First-principles data

DFT-PBEsol gives ordered AlAs0.5Sb0.5 (Pmc21, no. 26) (remark: without LO-TO splitting) a top zone-centre optical mode of 347 cm^-1. SevenNet-l3i5 (machine-learned potential) gives Co3PdSiGe3 (Cm, no. 8) (remark: without LO-TO splitting) a top zone-centre optical mode of 425 cm^-1. DFT-PBEsol gives AuTa5 (Cmmm, no. 65) (remark: without LO-TO splitting) a top zone-centre optical mode of 178 cm^-1. DFT-PBEsol gives Y3GeTe2 (C2/m, no. 12) (remark: without LO-TO splitting) a top zone-centre optical mode of 199 cm^-1. MACE-MPA-0 (machine-learned potential) predicts that Cd2SrK2O4 (C2/m, no. 12) (remark: without LO-TO splitting) has a top zone-centre optical mode of 444 cm^-1. SevenNet-l3i5 (machine-learned potential) predicts that In3CuPt2La3 (P-62m, no. 189) (remark: without LO-TO splitting) has a top zone-centre optical mode of 134 cm^-1. DFT-PBEsol gives Ga3NAsSb (Imm2, no. 44) (remark: without LO-TO splitting) a top zone-centre optical mode of 400 cm^-1. PET-MAD-S 1.6 (machine-learned potential) predicts that TiHf2N (Immm, no. 71) (remark: without LO-TO splitting) has a top zone-centre optical mode of 634 cm^-1. PET-OMat-S (machine-learned potential) predicts that Ru12W (Im-3, no. 204) (remark: without LO-TO splitting) has a top zone-centre optical mode of 244 cm^-1. rVV10 gives PtTa2S4Se2 (C2/m) (remark: without LO-TO splitting) a top zone-centre optical mode of 353 cm^-1. PET-MAD-S 1.6 (machine-learned potential) predicts that YCaSe2F (P4/nmm, no. 129) (remark: without LO-TO splitting) has a top zone-centre optical mode of 359 cm^-1. MACE-MPA-0 (machine-learned potential) predicts that Ti5C4O (Immm, no. 71) (remark: without LO-TO splitting) has a top zone-centre optical mode of 662 cm^-1. PET-MAD-S 1.6 (machine-learned potential) predicts that AgAu8Pd2 (C2/m, no. 12) (remark: without LO-TO splitting) has a top zone-centre optical mode of 149 cm^-1. PET-OMat-S (machine-learned potential) gives TaMoSi (Ima2) (remark: without LO-TO splitting) a top zone-centre optical mode of 439 cm^-1. rVV10 predicts that CoAuF6 (P-1, no. 2) (remark: without LO-TO splitting) has a top zone-centre optical mode of 643 cm^-1. PET-OMAD-S (machine-learned potential) gives ordered SrPtGa0.5Al0.5 (Ibam, no. 72) (remark: without LO-TO splitting) a top zone-centre optical mode of 311 cm^-1. DFT (r2SCAN) predicts that V2TiBaO8 (C2/m, no. 12) (remark: without LO-TO splitting) has a top zone-centre optical mode of 964 cm^-1. PET-OMat-S (machine-learned potential) predicts that Al2Ni3Co2 (C2/m, no. 12) (remark: without LO-TO splitting) has a top zone-centre optical mode of 348 cm^-1. DFT-PBEsol gives RhNiAl2 (Fm-3m) (remark: without LO-TO splitting) a top zone-centre optical mode of 335 cm^-1. PET-OMat-S (machine-learned potential) predicts that Pd6Pt2V (Fmmm, no. 69) (remark: without LO-TO splitting) has a top zone-centre optical mode of 203 cm^-1. DFT-PBEsol predicts that Al4CuAg2 (Imm2, no. 44) (remark: without LO-TO splitting) has a top zone-centre optical mode of 312 cm^-1. PET-MAD-S 1.6 (machine-learned potential) gives HfRb4Te4 (I-42m, no. 121) (remark: without LO-TO splitting) a top zone-centre optical mode of 188 cm^-1. DFT-PBEsol predicts that Al3Pt4Sc (R-3m, no. 166) (remark: without LO-TO splitting) has a top zone-centre optical mode of 390 cm^-1. PET-OMat-S (machine-learned potential) gives LaYNi4Sn2 (P-6m2) (remark: without LO-TO splitting) a top zone-centre optical mode of 206 cm^-1.